Calculated properties

BaSr₅O₆ (space group C2/m)
functional: GGA-PBEsol
remark: doubtful
hole effective mass (harmonic mean over directions): 1.088 mₑ